Computed values

Q: What does r²SCAN+SOC give for YPd5Al4 (space group P4/mmm) (uniaxial [100] strain of -1.5%)?
A: The computed band gap is 0.0 eV.